Computed values

CeBiCl₆ in C2/m
functional: r²SCAN+rVV10
effective mass of electrons: 4.10 m₀

HgB₄O₆F₂ in P1̄
functional: DFT-r2SCAN
effective mass of electrons: 1.10 m₀

Tl₂POF₅ in I4mm
functional: r²SCAN+rVV10
effective mass of electrons: 0.59 m₀

TlAgZnF₆ in P3̄1c
functional: DFT-r2SCAN
effective mass of electrons: 0.58 m₀

C₁₆H₁₀BrNO₄ in P1̄
functional: r²SCAN+rVV10
effective mass of electrons: 16.00 m₀

Cs₂RbPO₄ in Imm2
functional: DFT-r2SCAN
effective mass of electrons: 0.55 m₀

BaCaO₂ in Pnma
functional: DFT-r2SCAN
effective mass of electrons: 0.76 m₀

Ag₂PbGeS₄ in Ama2
functional: DFT-r2SCAN
effective mass of electrons: 0.56 m₀

K3MnO4 in P213
functional: r²SCAN+U
effective mass of electrons: 9.00 m₀

AgSCl₅ in Imma
functional: r²SCAN+rVV10
effective mass of electrons: 0.49 m₀

ScHBr₂ in P6₃/mmc
functional: r²SCAN+rVV10
effective mass of electrons: 1.70 m₀

SrLu₂S₄ in Pnma
functional: DFT-r2SCAN
effective mass of electrons: 0.48 m₀

K₂TeBr₂Cl₄ in I4/m
functional: r²SCAN+rVV10
effective mass of electrons: 0.87 m₀

CsSn₂Cl₅ in I4/mcm
functional: r²SCAN+rVV10
effective mass of electrons: 0.57 m₀

C₁₅H₁₄Br₂O₄ in P1̄
functional: r²SCAN+rVV10
effective mass of electrons: 17.00 m₀

PuH₂Cl₈ in P1̄
functional: r²SCAN+rVV10
effective mass of electrons: 14.00 m₀

MnGaAlO₄ in Cmcm
functional: r²SCAN+U
effective mass of electrons: 0.36 m₀

In₂CrF₅ in P1̄
functional: r²SCAN+U
effective mass of electrons: 1.70 m₀

Mg₂ScMoO₆ in P1
functional: r²SCAN+U
effective mass of electrons: 5.50 m₀

YTiNbO₆ in P2₁/c
functional: DFT-r2SCAN
effective mass of electrons: 5.40 m₀

Rb₂AgCdBr₅ in Cmc2₁
functional: r²SCAN+rVV10
effective mass of electrons: 0.39 m₀

C₂₀H₁₇NO₂ in P1
functional: r²SCAN+rVV10
effective mass of electrons: 4.50 m₀

TlNd(SeO₄)₂ in C2/m
functional: DFT-r2SCAN
effective mass of electrons: 0.85 m₀

Ca₃Mn₂N₄ in Pnna
functional: DFT-r2SCAN
effective mass of electrons: 11.00 m₀